Computed values

According to r2SCAN, Ba3NiRu2Ir3As6 in F222, no. 22 has a mean distance from Ni to its 4 nearest neighbours of 2.413 Å.